First-principles data

formula  symmetry  case  theory  remark  bulk elastic modulus [GPa]
C1 Ca1 Sc2 Sn1  P4/mmm  -  PET-OMAD-S (machine-learned potential)  -  84
Ni6Al5Si  Cmmm  -  PBEsol  -  178
C$_{32}$H$_{26}$N$_{2}$O$_{4}$  P-1  -  HSE06+D3(BJ)  doubtful: the cell isn't fully relaxed  12
Co4 Pb1 Sc5  P4/mmm  -  PBEsol  -  95
Ge1 Li1 Lu1 Pt1  F-43m  at the lattice parameters of LiLuNiGe  r2SCAN  -  191
Al4 N5 Sc1  Imm2  -  PET-OMAD-S (machine-learned potential)  -  182
TiV2N  P4/nmm  on the lattice of ZrV2N  r2SCAN  -  133
IrAgPtNiAl4  Pmmm  -  PBEsol  -  174